First-principles data

compound & space group & system & method & remark & result \\
\hline
bixbyite In2O3 & Ia-3 & interstitial F next to interstitial H, net spin 1 μB at charge +1 and 0 μB at charge 0 & HSE06 + one-dimensional multiphonon theory & other routes probably dominate; such values missed their lab check badly, and real capture can be far faster & direct MPE electron capture cross section at 300 K (initial charge +1) 6.8e-19 cm²; direct MPE electron capture cross section at 150 K (initial charge +1) 3.2e-20 cm²; direct MPE electron capture cross section at 450 K (initial charge +1) 4.5e-18 cm²; electron capture coefficient Cn at 300 K by direct multiphonon capture, initial charge state +1 1.7e-11 cm³/s; apparent activation energy for thermally activated electron capture, from σn(T) near 300 K, capture at charge +1 0.13 eV \\
anatase titanium dioxide & I41/amd & Ti monovacancy, spin magnetic moments of 2 and 1 μB in charge states 0 and -1, respectively, metastable in charge state -1 & DD-r2SCAN + one-dimensional multiphonon theory with HSE06 coupling & one charge is never the lowest (negative U); the host also self-traps holes; from an extrapolated curve; other routes probably dominate; such values missed their lab check badly, and real capture can be far faster & hole capture cross-section σp at 300 K via direct multiphonon emission, defect charge q = -1 before capture 5.2e-17 cm² \\
cubic gallium phosphide & - & substitutional Rh on the Ga site, net spin moment: 0 μB for charge +2, 1 μB for charge +1 & r2SCAN + one-dimensional multiphonon theory with HSE06 coupling & one charge would lose its carrier to a band; such values missed their lab check badly, and real capture can be far faster & hole capture cross-section σp at 300 K via direct multiphonon emission, defect charge q = +1 before capture 5.2e-17 cm² \\
tetragonal strontium titanate & I4/mcm & substitutional Re on the Ti site, net spin moment: 2 μB for charge +1, 3 μB for charge 0 & HSE06 + one-dimensional multiphonon theory & the carrier changes its orbital on the way; depends on the cell's size; may include a distortion of the host itself; from an extrapolated curve; such values missed their lab check badly, and real capture can be far faster & hole capture cross-section σp at 300 K via direct multiphonon emission, defect charge q = 0 before capture 7.2e-21 cm²; hole capture cross-section σp at 150 K via direct multiphonon emission, defect charge q = 0 before capture 3.2e-21 cm²; hole capture cross-section σp at 450 K via direct multiphonon emission, defect charge q = 0 before capture 2.7e-20 cm²; nonradiative hole capture coefficient at 300 K, direct multiphonon emission, for a centre initially in charge state 0 4.7e-14 cm³/s; Ea(σp) near 300 K, q = 0 before capture 0.06 eV \\
zincblende indium phosphide & F-43m & P interstitial, net spin moment: 0 μB for charge +3, 1 μB for charge +2 & HISS + one-dimensional multiphonon theory with HSE06 coupling & one charge is never the lowest (negative U); one vibration describes it poorly; such values missed their lab check badly, and real capture can be far faster & hole capture cross-section σp at 300 K via direct multiphonon emission, defect charge q = +2 before capture 1.8e-17 cm² \\
diamond cubic silicon & Fd-3m & C-N pair (C_Si–N_Si), net spin moment: 1 μB for charge 0, 0 μB for charge -1 & DD-r2SCAN + one-dimensional multiphonon theory with HSE06 coupling & from an extrapolated curve; other routes probably dominate; such values missed their lab check badly, and real capture can be far faster & hole capture cross-section σp at 300 K via direct multiphonon emission, defect charge q = -1 before capture 1.7e-17 cm² \\
theta-alumina & - & substitutional Hf on the Al site, Al site, CN = 6 (O), d_avg = 1.93 Å, M = 1 μB (q = 0), 0 μB (q = -1) & DD-r2SCAN + one-dimensional multiphonon theory with HSE06 coupling & such values missed their lab check badly, and real capture can be far faster & direct MPE electron capture cross section at 300 K (initial charge 0) 7.7e-14 cm² \\
4H-silicon carbide & - & vacancy-H pair (V_C–H_i), C_k site, net magnetic moment 1 μB when the charge is 0 and 0 μB when it is -1 & HSE06 + one-dimensional multiphonon theory & such values missed their lab check badly, and real capture can be far faster & direct MPE electron capture cross section at 300 K (initial charge 0) 1.4e-15 cm²; direct MPE electron capture cross section at 150 K (initial charge 0) 1.9e-15 cm²; direct MPE electron capture cross section at 450 K (initial charge 0) 1.2e-15 cm²; electron capture coefficient Cn at 300 K by direct multiphonon capture, initial charge state 0 2.8e-08 cm³/s; apparent activation energy for thermally activated electron capture, from σn(T) near 300 K, capture at charge 0 -0.01 eV \\